delta-Ni2Al3 (P-3m1), r2SCAN structure by HSE06 + Boltzmann transport with a constant mean free path (remark: the same calculation in r2SCAN missed its lab check) → ordinary weak-field Hall coefficient at 295 K (negative if electron-like) (field along a) 1.81 ×10⁻¹⁰ m³/C, ordinary weak-field Hall coefficient at 295 K (negative if electron-like) (field along c) 3.17 ×10⁻¹⁰ m³/C, ordinary weak-field Hall coefficient at 295 K (negative if electron-like) (averaged over directions) 2.26 ×10⁻¹⁰ m³/C
Ta₂V₃Si (P6₃/mmc, no. 194), relaxed using the r2SCAN functional by LAK + Boltzmann transport with a constant relaxation time (remark: the same calculation in r2SCAN missed its lab check on Hall coefficients for a constant mean free path) → ordinary weak-field Hall coefficient at 295 K (negative if electron-like) (field along a) 4.87 ×10⁻¹⁰ m³/C, ordinary weak-field Hall coefficient at 295 K (negative if electron-like) (field along c) -2.09 ×10⁻¹⁰ m³/C, ordinary weak-field Hall coefficient at 295 K (negative if electron-like) (averaged over directions) 2.55 ×10⁻¹⁰ m³/C
SrCd₂ (Imma, no. 74), r²SCAN geometry, a < b < c setting by HSE06 + Boltzmann transport with a constant relaxation time (remark: the same calculation in r2SCAN missed its lab check on Hall coefficients for a constant mean free path) → ordinary weak-field Hall coefficient at 295 K (negative if electron-like) (field along a) -2.17 ×10⁻¹⁰ m³/C, ordinary weak-field Hall coefficient at 295 K (negative if electron-like) (field along b) 5.62 ×10⁻¹⁰ m³/C, ordinary weak-field Hall coefficient at 295 K (negative if electron-like) (field along c) 2.05 ×10⁻¹⁰ m³/C, ordinary weak-field Hall coefficient at 295 K (negative if electron-like) (averaged over directions) 1.84 ×10⁻¹⁰ m³/C
C11b TaNi₂, relaxed using the r2SCAN functional by PBEsol + Boltzmann transport with a constant mean free path (remark: the same calculation in r2SCAN missed its lab check; the lattice has imaginary phonons at 295 K in one or more functionals) → ordinary weak-field Hall coefficient at 295 K (negative if electron-like) (field along a) 0.784 ×10⁻¹⁰ m³/C, ordinary weak-field Hall coefficient at 295 K (negative if electron-like) (field along c) 1.30 ×10⁻¹⁰ m³/C, ordinary weak-field Hall coefficient at 295 K (negative if electron-like) (averaged over directions) 0.957 ×10⁻¹⁰ m³/C
Zr₆PtSb₂ (P6̄2m, no. 189), relaxed using the r2SCAN functional by r²SCAN + Boltzmann transport with a constant mean free path (remark: this method missed its lab check; so anisotropic that a polycrystal's value can lie far from the mean) → ordinary weak-field Hall coefficient at 295 K (negative if electron-like) (field along a) -0.420 ×10⁻¹⁰ m³/C, ordinary weak-field Hall coefficient at 295 K (negative if electron-like) (field along c) 24.9 ×10⁻¹⁰ m³/C, ordinary weak-field Hall coefficient at 295 K (negative if electron-like) (averaged over directions) 8.03 ×10⁻¹⁰ m³/C
B20 RhSi (P213), r2SCAN structure by HSE06 + Boltzmann transport with a constant mean free path (remark: the same calculation in r2SCAN missed its lab check; the mean Hall coefficient's sign depends on the scattering that is assumed) → ordinary weak-field Hall coefficient at 295 K (negative if electron-like) -8.13 ×10⁻¹⁰ m³/C
PdTeI (P4₂/mmc, no. 131), relaxed using the r2SCAN functional by HSE06 + Boltzmann transport with a constant mean free path (remark: the same calculation in r2SCAN missed its lab check; without dispersion, so weakly bound layers or chains may lie too far apart; so anisotropic that a polycrystal's value can lie far from the mean; numerically unsure, as it hardly conducts in one direction) → ordinary weak-field Hall coefficient at 295 K (negative if electron-like) (field along a) -4.77 ×10⁻¹⁰ m³/C, ordinary weak-field Hall coefficient at 295 K (negative if electron-like) (field along c) -415 ×10⁻¹⁰ m³/C, ordinary weak-field Hall coefficient at 295 K (negative if electron-like) (averaged over directions) -142 ×10⁻¹⁰ m³/C
Hf₂Pd₂In (P4/mbm, no. 127), relaxed using the r2SCAN functional by r²SCAN + Boltzmann transport with a constant mean free path (remark: this method missed its lab check; so anisotropic that a polycrystal's value can lie far from the mean) → ordinary weak-field Hall coefficient at 295 K (negative if electron-like) (field along a) 0.359 ×10⁻¹⁰ m³/C, ordinary weak-field Hall coefficient at 295 K (negative if electron-like) (field along c) 5.45 ×10⁻¹⁰ m³/C, ordinary weak-field Hall coefficient at 295 K (negative if electron-like) (averaged over directions) 2.06 ×10⁻¹⁰ m³/C
anyuiite (AuPb₂), relaxed using the r2SCAN functional by PBEsol + Boltzmann transport with a constant mean free path (remark: the same calculation in r2SCAN missed its lab check) → ordinary weak-field Hall coefficient at 295 K (negative if electron-like) (field along a) -2.07 ×10⁻¹⁰ m³/C, ordinary weak-field Hall coefficient at 295 K (negative if electron-like) (field along c) 1.78 ×10⁻¹⁰ m³/C, ordinary weak-field Hall coefficient at 295 K (negative if electron-like) (averaged over directions) -0.782 ×10⁻¹⁰ m³/C
LiIrIn₂ (Fm3̄m, no. 225), relaxed using the r2SCAN functional by LAK + Boltzmann transport with a constant relaxation time (remark: the same calculation in r2SCAN missed its lab check on Hall coefficients for a constant mean free path) → ordinary weak-field Hall coefficient at 295 K (negative if electron-like) 1.31 ×10⁻¹⁰ m³/C
titanium monoarsenide (P6₃/mmc, no. 194), relaxed using the r2SCAN functional by r²SCAN + Boltzmann transport with a constant mean free path (remark: this method missed its lab check; the bands' parts of the mean Hall coefficient nearly cancel, so unequal scattering could change even its sign) → ordinary weak-field Hall coefficient at 295 K (negative if electron-like) (field along a) -1.60 ×10⁻¹⁰ m³/C, ordinary weak-field Hall coefficient at 295 K (negative if electron-like) (field along c) -3.02 ×10⁻¹⁰ m³/C, ordinary weak-field Hall coefficient at 295 K (negative if electron-like) (averaged over directions) -2.08 ×10⁻¹⁰ m³/C
Sr7Au3 (P63mc), r2SCAN structure by LAK + Boltzmann transport with a constant relaxation time (remark: the same calculation in r2SCAN missed its lab check on Hall coefficients for a constant mean free path) → ordinary weak-field Hall coefficient at 295 K (negative if electron-like) (field along a) -3.82 ×10⁻¹⁰ m³/C, ordinary weak-field Hall coefficient at 295 K (negative if electron-like) (field along c) 25.4 ×10⁻¹⁰ m³/C, ordinary weak-field Hall coefficient at 295 K (negative if electron-like) (averaged over directions) 5.91 ×10⁻¹⁰ m³/C
La₂InSi₂ (Pbam, no. 55), r2SCAN cell and atomic positions, with b > a > c by PBEsol + Boltzmann transport with a constant mean free path (remark: the same calculation in r2SCAN missed its lab check; a component's sign depends on the scattering that is assumed; so anisotropic that a polycrystal's value can lie far from the mean) → ordinary weak-field Hall coefficient at 295 K (negative if electron-like) (field along a) 2.76 ×10⁻¹⁰ m³/C, ordinary weak-field Hall coefficient at 295 K (negative if electron-like) (field along b) 5.28 ×10⁻¹⁰ m³/C, ordinary weak-field Hall coefficient at 295 K (negative if electron-like) (field along c) 27.1 ×10⁻¹⁰ m³/C, ordinary weak-field Hall coefficient at 295 K (negative if electron-like) (averaged over directions) 11.7 ×10⁻¹⁰ m³/C
Co2Si-type Pd₂Sn, relaxed using the r2SCAN functional, b the shortest axis and c the longest by r²SCAN+SOC + Boltzmann transport with a constant relaxation time (remark: the same calculation in r2SCAN missed its lab check on Hall coefficients for a constant mean free path; a component's sign depends on the scattering that is assumed) → ordinary weak-field Hall coefficient at 295 K (negative if electron-like) (field along a) 0.793 ×10⁻¹⁰ m³/C, ordinary weak-field Hall coefficient at 295 K (negative if electron-like) (field along b) -3.03 ×10⁻¹⁰ m³/C, ordinary weak-field Hall coefficient at 295 K (negative if electron-like) (field along c) 2.01 ×10⁻¹⁰ m³/C, ordinary weak-field Hall coefficient at 295 K (negative if electron-like) (averaged over directions) -0.076 ×10⁻¹⁰ m³/C
TiCu3 (Pmmn), r2SCAN structure, axes a < c < b by LAK + Boltzmann transport with a constant relaxation time (remark: the same calculation in r2SCAN missed its lab check on Hall coefficients for a constant mean free path; the mean Hall coefficient's sign depends on the scattering that is assumed; so anisotropic that a polycrystal's value can lie far from the mean) → ordinary weak-field Hall coefficient at 295 K (negative if electron-like) (field along a) -0.806 ×10⁻¹⁰ m³/C, ordinary weak-field Hall coefficient at 295 K (negative if electron-like) (field along b) -0.183 ×10⁻¹⁰ m³/C, ordinary weak-field Hall coefficient at 295 K (negative if electron-like) (field along c) 0.653 ×10⁻¹⁰ m³/C, ordinary weak-field Hall coefficient at 295 K (negative if electron-like) (averaged over directions) -0.112 ×10⁻¹⁰ m³/C
ScCuGe (P6̄2m, no. 189), relaxed using the r2SCAN functional by PBEsol + Boltzmann transport with a constant mean free path (remark: the same calculation in r2SCAN missed its lab check; the mean Hall coefficient's sign depends on the scattering that is assumed; so anisotropic that a polycrystal's value can lie far from the mean) → ordinary weak-field Hall coefficient at 295 K (negative if electron-like) (field along a) -12.8 ×10⁻¹⁰ m³/C, ordinary weak-field Hall coefficient at 295 K (negative if electron-like) (field along c) 29.1 ×10⁻¹⁰ m³/C, ordinary weak-field Hall coefficient at 295 K (negative if electron-like) (averaged over directions) 1.18 ×10⁻¹⁰ m³/C
Li₃Zn₂Sn₄ (P6₃/mmc, no. 194), relaxed using the r2SCAN functional by r²SCAN+SOC + Boltzmann transport with a constant relaxation time (remark: the same calculation in r2SCAN missed its lab check on Hall coefficients for a constant mean free path) → ordinary weak-field Hall coefficient at 295 K (negative if electron-like) (field along a) 16.2 ×10⁻¹⁰ m³/C, ordinary weak-field Hall coefficient at 295 K (negative if electron-like) (field along c) 12.3 ×10⁻¹⁰ m³/C, ordinary weak-field Hall coefficient at 295 K (negative if electron-like) (averaged over directions) 14.9 ×10⁻¹⁰ m³/C
ThCr2Si2-type BaRu2As2 (I4/mmm), r2SCAN structure by PBEsol + Boltzmann transport with a constant relaxation time (remark: the same calculation in r2SCAN missed its lab check on Hall coefficients for a constant mean free path) → ordinary weak-field Hall coefficient at 295 K (negative if electron-like) (field along a) 5.71 ×10⁻¹⁰ m³/C, ordinary weak-field Hall coefficient at 295 K (negative if electron-like) (field along c) -9.21 ×10⁻¹⁰ m³/C, ordinary weak-field Hall coefficient at 295 K (negative if electron-like) (averaged over directions) 0.735 ×10⁻¹⁰ m³/C
CeCo4B4-type YRh₄B₄, relaxed using the r2SCAN functional by r²SCAN+SOC + Boltzmann transport with a constant relaxation time (remark: the same calculation in r2SCAN missed its lab check on Hall coefficients for a constant mean free path) → ordinary weak-field Hall coefficient at 295 K (negative if electron-like) (field along a) -0.672 ×10⁻¹⁰ m³/C, ordinary weak-field Hall coefficient at 295 K (negative if electron-like) (field along c) -3.00 ×10⁻¹⁰ m³/C, ordinary weak-field Hall coefficient at 295 K (negative if electron-like) (averaged over directions) -1.45 ×10⁻¹⁰ m³/C
L12 ScIr₃ (Pm3̄m, no. 221) by PBEsol + Boltzmann transport with electron-phonon scattering (remark: the same calculation in r2SCAN missed its lab check on Hall coefficients for a constant mean free path) → ordinary weak-field Hall coefficient at 295 K (negative if electron-like) 1.38 ×10⁻¹⁰ m³/C, phonon-limited Hall mobility at 295 K 7.4 cm²/(V s)
YCu (Pm-3m), r2SCAN structure by LAK + Boltzmann transport with a constant mean free path (remark: the same calculation in r2SCAN missed its lab check) → ordinary weak-field Hall coefficient at 295 K (negative if electron-like) 1.06 ×10⁻¹⁰ m³/C
ZrBe₂ (P6/mmm, no. 191), relaxed using the r2SCAN functional by PBEsol + Boltzmann transport with a constant relaxation time (remark: the same calculation in r2SCAN missed its lab check on Hall coefficients for a constant mean free path; the lattice has imaginary phonons at 295 K in one or more functionals) → ordinary weak-field Hall coefficient at 295 K (negative if electron-like) (field along a) 0.517 ×10⁻¹⁰ m³/C, ordinary weak-field Hall coefficient at 295 K (negative if electron-like) (field along c) 3.94 ×10⁻¹⁰ m³/C, ordinary weak-field Hall coefficient at 295 K (negative if electron-like) (averaged over directions) 1.66 ×10⁻¹⁰ m³/C
weberite-type Ag₂Te₂O₇, r²SCAN meta-GGA geometry, axes labelled b, c, a from longest to shortest by r²SCAN + Boltzmann transport with a constant relaxation time (remark: this method missed its lab check on Hall coefficients for a constant mean free path; its Fermi surface is small, so slight doping could change this greatly; it has a gap, or nearly one, in some functional, so may be no metal; so anisotropic that a polycrystal's value can lie far from the mean) → ordinary weak-field Hall coefficient at 295 K (negative if electron-like) (field along a) -482 ×10⁻¹⁰ m³/C, ordinary weak-field Hall coefficient at 295 K (negative if electron-like) (field along b) -420 ×10⁻¹⁰ m³/C, ordinary weak-field Hall coefficient at 295 K (negative if electron-like) (field along c) -371 ×10⁻¹⁰ m³/C, ordinary weak-field Hall coefficient at 295 K (negative if electron-like) (averaged over directions) -424 ×10⁻¹⁰ m³/C
hexagonal yttrium disilicide, relaxed using the r2SCAN functional by HSE06 + Boltzmann transport with a constant mean free path (remark: the same calculation in r2SCAN missed its lab check; the lattice has imaginary phonons at 295 K in one or more functionals; the mean Hall coefficient's sign depends on the scattering that is assumed) → ordinary weak-field Hall coefficient at 295 K (negative if electron-like) (field along a) -0.021 ×10⁻¹⁰ m³/C, ordinary weak-field Hall coefficient at 295 K (negative if electron-like) (field along c) 1.03 ×10⁻¹⁰ m³/C, ordinary weak-field Hall coefficient at 295 K (negative if electron-like) (averaged over directions) 0.331 ×10⁻¹⁰ m³/C
Li₂BaMg₂Ge₂ (R3̄m, no. 166), relaxed using the r2SCAN functional by HSE06 + Boltzmann transport with a constant relaxation time (remark: the same calculation in r2SCAN missed its lab check on Hall coefficients for a constant mean free path; its Fermi surface is small, so slight doping could change this greatly) → ordinary weak-field Hall coefficient at 295 K (negative if electron-like) (field along a) -366 ×10⁻¹⁰ m³/C, ordinary weak-field Hall coefficient at 295 K (negative if electron-like) (field along c) 673 ×10⁻¹⁰ m³/C, ordinary weak-field Hall coefficient at 295 K (negative if electron-like) (averaged over directions) -19.9 ×10⁻¹⁰ m³/C
Hf₂GaSb₃ (P4̄m2, no. 115), relaxed using the r2SCAN functional by LAK + Boltzmann transport with a constant relaxation time (remark: the same calculation in r2SCAN missed its lab check on Hall coefficients for a constant mean free path; the mean Hall coefficient's sign depends on the scattering that is assumed; so anisotropic that a polycrystal's value can lie far from the mean) → ordinary weak-field Hall coefficient at 295 K (negative if electron-like) (field along a) -4.57 ×10⁻¹⁰ m³/C, ordinary weak-field Hall coefficient at 295 K (negative if electron-like) (field along c) -0.635 ×10⁻¹⁰ m³/C, ordinary weak-field Hall coefficient at 295 K (negative if electron-like) (averaged over directions) -3.26 ×10⁻¹⁰ m³/C
Ca (Im-3m), r2SCAN structure by HSE06 + Boltzmann transport with a constant relaxation time (remark: the same calculation in r2SCAN missed its lab check on Hall coefficients for a constant mean free path; the lattice has imaginary phonons at 295 K in one or more functionals) → ordinary weak-field Hall coefficient at 295 K (negative if electron-like) -1.34 ×10⁻¹⁰ m³/C
VIr3 (Pm-3m), r2SCAN structure by r²SCAN + Boltzmann transport with a constant relaxation time (remark: this method missed its lab check on Hall coefficients for a constant mean free path) → ordinary weak-field Hall coefficient at 295 K (negative if electron-like) 3.20 ×10⁻¹⁰ m³/C
Ta₂Se₃ (P2₁/m, no. 11), relaxed using the r2SCAN functional, b the shortest axis and c the longest by r²SCAN+SOC + Boltzmann transport with a constant mean free path (remark: the same calculation in r2SCAN missed its lab check; a component's sign depends on the scattering that is assumed; so anisotropic that a polycrystal's value can lie far from the mean) → ordinary weak-field Hall coefficient at 295 K (negative if electron-like) (averaged over directions) 9.37 ×10⁻¹⁰ m³/C
Sr₃Ge₂N₂ (P2₁/m, no. 11), relaxed using the r2SCAN functional, b the shortest axis and c the longest by r²SCAN+SOC + Boltzmann transport with a constant mean free path (remark: the same calculation in r2SCAN missed its lab check; so anisotropic that a polycrystal's value can lie far from the mean; numerically unsure, as it hardly conducts in one direction) → ordinary weak-field Hall coefficient at 295 K (negative if electron-like) (averaged over directions) 2.19 ×10⁻¹⁰ m³/C
LaNi₂Si₂ (I4/mmm, no. 139), relaxed using the r2SCAN functional by r²SCAN+SOC + Boltzmann transport with a constant relaxation time (remark: the same calculation in r2SCAN missed its lab check on Hall coefficients for a constant mean free path) → ordinary weak-field Hall coefficient at 295 K (negative if electron-like) (field along a) 1.89 ×10⁻¹⁰ m³/C, ordinary weak-field Hall coefficient at 295 K (negative if electron-like) (field along c) -1.78 ×10⁻¹⁰ m³/C, ordinary weak-field Hall coefficient at 295 K (negative if electron-like) (averaged over directions) 0.664 ×10⁻¹⁰ m³/C
Zr₂Au₂In (P4/mbm, no. 127), relaxed using the r2SCAN functional by r²SCAN + Boltzmann transport with a constant mean free path (remark: this method missed its lab check; a component's sign depends on the scattering that is assumed; the bands' parts of the mean Hall coefficient nearly cancel, so unequal scattering could change even its sign; so anisotropic that a polycrystal's value can lie far from the mean) → ordinary weak-field Hall coefficient at 295 K (negative if electron-like) (field along a) 2.28 ×10⁻¹⁰ m³/C, ordinary weak-field Hall coefficient at 295 K (negative if electron-like) (field along c) -4.66 ×10⁻¹⁰ m³/C, ordinary weak-field Hall coefficient at 295 K (negative if electron-like) (averaged over directions) -0.035 ×10⁻¹⁰ m³/C